Formula, System, Method, Remark, Result
"amorphous multicomponent oxide with In, Ga and Zn cations in a mole ratio of 2:1:3", "Ga atom (bonded to 4 O; 3.85 Å from the defect) at an O vacancy (charge 0; the missing O was bonded to 2 In and 1 Zn; nearest metals In at 1.7 Å, In at 2.2 Å, Zn at 2.4 Å, In at 3.0 Å and In at 3.1 Å)", DFT (r2SCAN), not checked against measurements; a learned potential made the glass; with the core hole its sign may differ, "ΔEB(Ga 1s, initial state) with respect to the pristine-film Ga average 0.08 eV; initial-state Ga 1s core-level shift (CLS) from the same atom's binding energy in the pristine structure 0.03 eV"
amorphous form of Ga₂O₃, "Ga atom (bonded to 5 O; 3.19 Å from the defect) at interstitial H (charge -1; as H on metal; nearest metals Ga at 1.6 Å, Ga at 2.5 Å, Ga at 3.0 Å, Ga at 3.2 Å and Ga at 3.3 Å)", DFT (r2SCAN), "not checked against measurements; a learned potential made the glass; usually not the lowest form at this charge; includes a lasting rearrangement of the glass; without the cell's charged background, about 0.2 eV higher per unit of positive charge; with the core hole its sign may differ", "ΔEB(Ga 1s, initial state) with respect to the pristine-film Ga average -0.34 eV; initial-state Ga 1s core-level shift (CLS) from the same atom's binding energy in the pristine structure -0.28 eV"
amorphous indium-gallium oxide (1:5 In:Ga), "Ga atom (bonded to 4 O; 3.70 Å from the defect) at an O vacancy (charge +2; the missing O was bonded to 1 In and 2 Ga; nearest metals Ga at 2.1 Å, In at 2.3 Å, Ga at 3.1 Å, Ga at 3.5 Å and In at 3.6 Å)", DFT (r2SCAN), "not checked against measurements; a learned potential made the glass; without the cell's charged background, about 0.2 eV higher per unit of positive charge; with the core hole its sign may differ", "ΔEB(Ga 1s, initial state) with respect to the pristine-film Ga average -0.15 eV; initial-state Ga 1s core-level shift (CLS) from the same atom's binding energy in the pristine structure 0.10 eV"
"amorphous multicomponent oxide with In, Ga and Zn cations in a mole ratio of 1:2:1", "Ga atom (bonded to 4 O; 3.33 Å from the defect) at an O vacancy holding one H (charge +1; as H on metal; the missing O was bonded to 1 In and 2 Ga; nearest metals Ga at 1.8 Å, Ga at 2.2 Å, In at 3.3 Å, In at 3.4 Å and Ga at 3.5 Å)", DFT (r2SCAN), "not checked against measurements; a learned potential made the glass; without the cell's charged background, about 0.2 eV higher per unit of positive charge; with the core hole its sign may differ", "ΔEB(Ga 1s, initial state) with respect to the pristine-film Ga average -0.26 eV; initial-state Ga 1s core-level shift (CLS) from the same atom's binding energy in the pristine structure -0.04 eV"
"amorphous multicomponent oxide with In, Ga and Zn cations in a mole ratio of 3:2:1", "Ga atom (bonded to 4 O and 1 H; to 4 O without the defect; 1.73 Å from the defect) at an O vacancy holding one H (charge +1; as H on metal; the missing O was bonded to 1 In and 2 Ga; nearest metals Ga at 1.7 Å, Ga at 2.1 Å, In at 2.5 Å, Ga at 3.0 Å and Zn at 3.6 Å)", DFT (r2SCAN), "not checked against measurements; a learned potential made the glass; without the cell's charged background, about 0.2 eV higher per unit of positive charge; with the core hole its sign may differ", "ΔEB(Ga 1s, initial state) with respect to the pristine-film Ga average 0.03 eV; initial-state Ga 1s core-level shift (CLS) from the same atom's binding energy in the pristine structure 0.27 eV"
amorphous gallium-zinc oxide (1:1 Ga:Zn), "Ga atom (bonded to 4 O; 3.46 Å from the defect) at an O vacancy with one H 2.4 Å away (charge -1; as H on metal; the missing O was bonded to 1 Ga and 2 Zn; the metals nearest to the vacant site are Ga at 1.4 Å, Zn at 1.6 Å, Zn at 1.7 Å, Ga at 3.3 Å and Ga at 3.4 Å)", DFT (r2SCAN), "not checked against measurements; a learned potential made the glass; metals trap two of the electrons; without the cell's charged background, about 0.2 eV higher per unit of positive charge; with the core hole its sign may differ", "ΔEB(Ga 1s, initial state) with respect to the pristine-film Ga average -0.29 eV; initial-state Ga 1s core-level shift (CLS) from the same atom's binding energy in the pristine structure -0.32 eV"
amorphous form of InGaZnO₄, "Ga atom (bonded to 4 O; 2.81 Å from the defect) at an O vacancy with one H 4.2 Å away (charge -1; as H on metal; the missing O was bonded to 2 In, 1 Ga and 1 Zn; the metals nearest to the vacant site are In at 1.6 Å, In at 2.0 Å, Zn at 2.2 Å, Ga at 3.3 Å and Ga at 3.4 Å)", DFT (r2SCAN), "not checked against measurements; a learned potential made the glass; metals trap two of the electrons, and in HSE06 such forms are almost never as stable as charge +1; without the cell's charged background, about 0.2 eV higher per unit of positive charge; with the core hole its sign may differ", "ΔEB(Ga 1s, initial state) with respect to the pristine-film Ga average 0.16 eV; initial-state Ga 1s core-level shift (CLS) from the same atom's binding energy in the pristine structure 0.09 eV"
amorphous indium-gallium oxide (1:2 In:Ga), "Ga atom (bonded to 4 O; 3.57 Å from the defect) at an O vacancy holding one H (charge -1; as H on metal; the missing O was bonded to 2 In and 2 Ga; nearest metals In at 1.8 Å, Ga at 2.0 Å, In at 2.1 Å, Ga at 2.5 Å and Ga at 3.7 Å)", DFT (r2SCAN), "not checked against measurements; a learned potential made the glass; metals trap two of the electrons, and in HSE06 such forms are almost never as stable as charge +1; without the cell's charged background, about 0.2 eV higher per unit of positive charge; with the core hole its sign may differ", "ΔEB(Ga 1s, initial state) with respect to the pristine-film Ga average -0.20 eV; initial-state Ga 1s core-level shift (CLS) from the same atom's binding energy in the pristine structure 0.01 eV"
amorphous Ga-Zn oxide (Ga:Zn = 1:2), "Ga atom (bonded to 4 O; 3.72 Å from the defect) at an O vacancy holding two H (charge +2; as one H on metal and a hydroxyl; the missing O was bonded to 2 Ga and 1 Zn; nearest metals Ga at 1.9 Å, Ga at 1.9 Å, Ga at 2.9 Å, Zn at 3.0 Å and Zn at 3.3 Å)", DFT (r2SCAN), "not checked against measurements; a learned potential made the glass; without the cell's charged background, about 0.2 eV higher per unit of positive charge; with the core hole its sign may differ", "ΔEB(Ga 1s, initial state) with respect to the pristine-film Ga average 0.36 eV; initial-state Ga 1s core-level shift (CLS) from the same atom's binding energy in the pristine structure 0.13 eV"
"amorphous multicomponent oxide with In, Ga and Zn cations in a mole ratio of 2:3:1", "Ga atom (neighbours O at 1.80, 1.85, 1.88 and 1.90 Å; nearest metal Ga at 3.18 Å), defect-free, quenched sample 5", DFT (r2SCAN), not checked against measurements; a learned potential made the glass, "ΔEB(Ga 1s, initial state) with respect to the pristine-film Ga average -0.20 eV"
"amorphous multicomponent oxide with In, Ga and Zn cations in a mole ratio of 4:1:1", "Ga atom (bonded to 5 O; 3.28 Å from the defect) at an O vacancy holding two H (charge +2; as one H on metal and a hydroxyl; the missing O was bonded to 3 In and 1 Zn; nearest metals In at 2.1 Å, In at 2.3 Å, Zn at 2.3 Å, In at 2.6 Å and Ga at 3.3 Å)", DFT (r2SCAN), "not checked against measurements; a learned potential made the glass; without the cell's charged background, about 0.2 eV higher per unit of positive charge; with the core hole its sign may differ", "ΔEB(Ga 1s, initial state) with respect to the pristine-film Ga average -0.21 eV; initial-state Ga 1s core-level shift (CLS) from the same atom's binding energy in the pristine structure 0.07 eV"
amorphous gallium-zinc oxide (2:1 Ga:Zn), "Ga atom (bonded to 4 O; 3.05 Å from the defect) at an O vacancy (charge +2; the missing O was bonded to 2 Ga and 1 Zn; nearest metals Ga at 2.0 Å, Ga at 2.4 Å, Zn at 2.9 Å, Ga at 3.0 Å and Zn at 3.7 Å)", DFT (r2SCAN), "not checked against measurements; a learned potential made the glass; includes a lasting rearrangement of the glass; without the cell's charged background, about 0.2 eV higher per unit of positive charge; with the core hole its sign may differ", "ΔEB(Ga 1s, initial state) with respect to the pristine-film Ga average 0.23 eV; initial-state Ga 1s core-level shift (CLS) from the same atom's binding energy in the pristine structure 0.42 eV"
amorphous indium-gallium oxide (1:1 In:Ga), "Ga atom (bonded to 4 O; 3.99 Å from the defect) at interstitial H (charge -1; as H on metal; nearest metals In at 1.8 Å, In at 2.0 Å, Ga at 3.1 Å, Ga at 3.5 Å and Ga at 3.7 Å)", DFT (r2SCAN), "not checked against measurements; a learned potential made the glass; usually not the lowest form at this charge; without the cell's charged background, about 0.2 eV higher per unit of positive charge; with the core hole its sign may differ", "ΔEB(Ga 1s, initial state) with respect to the pristine-film Ga average 0.01 eV; initial-state Ga 1s core-level shift (CLS) from the same atom's binding energy in the pristine structure -0.01 eV"
amorphous In-Ga-Zn oxide (In:Ga:Zn = 1:1:2), "Ga atom (bonded to 4 O; 3.63 Å from the defect) at interstitial H (charge -1; as H on metal; nearest metals Zn at 1.7 Å, In at 2.0 Å, In at 2.8 Å, Zn at 3.1 Å and Ga at 3.4 Å)", DFT (r2SCAN), "not checked against measurements; a learned potential made the glass; usually not the lowest form at this charge; without the cell's charged background, about 0.2 eV higher per unit of positive charge; with the core hole its sign may differ", "ΔEB(Ga 1s, initial state) with respect to the pristine-film Ga average -0.18 eV; initial-state Ga 1s core-level shift (CLS) from the same atom's binding energy in the pristine structure -0.12 eV"
amorphous indium-gallium oxide (3:1 In:Ga), "Ga atom (bonded to 4 O; 3.45 Å from the defect) at an O vacancy (charge 0; the missing O was bonded to 3 In and 1 Ga; nearest metals Ga at 1.6 Å, In at 2.0 Å, In at 2.3 Å, In at 2.7 Å and Ga at 3.4 Å)", DFT (r2SCAN), not checked against measurements; a learned potential made the glass; it may ionize in a larger cell; with the core hole its sign may differ, "ΔEB(Ga 1s, initial state) with respect to the pristine-film Ga average -0.04 eV; initial-state Ga 1s core-level shift (CLS) from the same atom's binding energy in the pristine structure 0.09 eV"
"amorphous multicomponent oxide with In, Ga and Zn cations in a mole ratio of 1:1:4", "Ga atom (bonded to 4 O; 3.04 Å from the defect) at an O vacancy holding one H (charge +1; as H on metal; the missing O was bonded to 2 In and 2 Zn; nearest metals In at 1.9 Å, Zn at 2.0 Å, Zn at 2.2 Å, In at 3.0 Å and Ga at 3.0 Å)", DFT (r2SCAN), "not checked against measurements; a learned potential made the glass; without the cell's charged background, about 0.2 eV higher per unit of positive charge; with the core hole its sign may differ", "ΔEB(Ga 1s, initial state) with respect to the pristine-film Ga average 0.62 eV; initial-state Ga 1s core-level shift (CLS) from the same atom's binding energy in the pristine structure 0.67 eV"
"amorphous multicomponent oxide with In, Ga and Zn cations in a mole ratio of 1:4:1", "Ga atom (bonded to 5 O; 3.52 Å from the defect) at an O vacancy (charge 0; the missing O was bonded to 1 In, 2 Ga and 1 Zn; nearest metals Ga at 1.5 Å, Zn at 1.8 Å, In at 2.3 Å, Ga at 2.8 Å and Zn at 3.1 Å)", DFT (r2SCAN), not checked against measurements; a learned potential made the glass; with the core hole its sign may differ, "ΔEB(Ga 1s, initial state) with respect to the pristine-film Ga average -0.16 eV; initial-state Ga 1s core-level shift (CLS) from the same atom's binding energy in the pristine structure -0.10 eV"
amorphous gallium-zinc oxide (5:1 Ga:Zn), "Ga atom (bonded to 4 O and 1 H; to 5 O without the defect; 1.99 Å from the defect) at an O vacancy holding two H (charge +2; as one H on metal and a hydroxyl; the missing O was bonded to 3 Ga; nearest metals Ga at 1.8 Å, Ga at 2.0 Å, Ga at 2.2 Å, Ga at 3.1 Å and Zn at 3.6 Å)", DFT (r2SCAN), "not checked against measurements; a learned potential made the glass; without the cell's charged background, about 0.2 eV higher per unit of positive charge; with the core hole its sign may differ", "ΔEB(Ga 1s, initial state) with respect to the pristine-film Ga average 0.51 eV; initial-state Ga 1s core-level shift (CLS) from the same atom's binding energy in the pristine structure 0.46 eV"
amorphous indium-gallium oxide (2:1 In:Ga), "Ga atom (bonded to 5 O; 3.81 Å from the defect) at an O vacancy holding one H (charge +1; as H on metal; the missing O was bonded to 4 In; nearest metals In at 2.0 Å, In at 2.2 Å, In at 2.3 Å, In at 2.6 Å and In at 3.6 Å)", DFT (r2SCAN), "not checked against measurements; a learned potential made the glass; without the cell's charged background, about 0.2 eV higher per unit of positive charge; with the core hole its sign may differ", "ΔEB(Ga 1s, initial state) with respect to the pristine-film Ga average -0.13 eV; initial-state Ga 1s core-level shift (CLS) from the same atom's binding energy in the pristine structure 0.08 eV"
amorphous Ga-Zn oxide (Ga:Zn = 1:5), "Ga atom (bonded to 4 O; 3.95 Å from the defect) at an O vacancy (charge 0; the missing O was bonded to 1 Ga and 3 Zn; nearest metals Ga at 1.4 Å, Zn at 1.7 Å, Zn at 2.0 Å, Zn at 2.3 Å and Zn at 3.4 Å)", DFT (r2SCAN), not checked against measurements; a learned potential made the glass; with the core hole its sign may differ, "ΔEB(Ga 1s, initial state) with respect to the pristine-film Ga average 0.11 eV; initial-state Ga 1s core-level shift (CLS) from the same atom's binding energy in the pristine structure 0.19 eV"